We ran r²SCAN+rVV10 with HSE06 band edges on a vacancy on the Ag sublattice (V$_{\mathrm{Ag}}$) in stannite Ag$_2$CdGeSe$_4$ (growth conditions most conducive to defect formation) and found that its defect formation energy of the +1 charge state for E$_F$ at the valence band edge is 0.98 eV, its defect formation energy of the 0 charge state for E$_F$ at the valence band edge is 0.50 eV and its defect formation energy of the -1 charge state for E$_F$ at the valence band edge is 0.55 eV.

When a (100) slab of BaLa$_2$S$_4$ in Pnma (Ba-terminated, with S beneath, from the bulk band edges) is calculated with HSE06, the CBM depth below vacuum is 2.06 eV.